[DFT (r2SCAN)] Cd2SeTe [P-4m2], +3% uniaxial strain along [100]: hole mass (harmonic mean over directions) = 0.227 m_e, energy relative to the unstrained cell = 3.382 meV/atom, uniaxial stress, positive in tension = 1.202 GPa
[PBEsol+D3] SrGeF [R-3m], +2.25% shear strain between [1-100] and [11-20]: hole mass (harmonic mean over directions) = 0.950 m_e, energy relative to the unstrained cell = 1.155 meV/atom, shear stress = 0.799 GPa
[DFT (r2SCAN)] Cd3S4Se4Zn5 [P3m1, No. 156], at p = 4 GPa: hole mass (harmonic mean over directions) = 0.441 m_e
[DFT (PBEsol)] SrC2 [C2/m] (remark: doubtful): hole mass (harmonic mean over directions) = 2.851 m_e